Computed values

Formula & Symmetry & System & Functional & Result \\
\hline
Cd5S3Te2 & R3m & - & Stillinger-Weber (force field) & elastic constant C44 26.98 GPa; Poisson's ratio (Hill average) 0.268; longitudinal speed of sound in a polycrystal 4.045 km/s; transverse speed of sound in a polycrystal 2.278 km/s; elastic Debye temperature 247.9 K \\
Sn₆Mn₆Mg & P6/mmm & Si-on-Sn substitution (Si_Sn) (site 1 of 3), doped with 5.56% silicon & DFT (PBEsol) & density of states within about 0.4 eV of the Fermi level 0.609 states/eV per atom; spin polarisation near the Fermi level -28.27 %; net spin moment of the cell 39.13 μB; largest spin moment on one atom 2.308 μB \\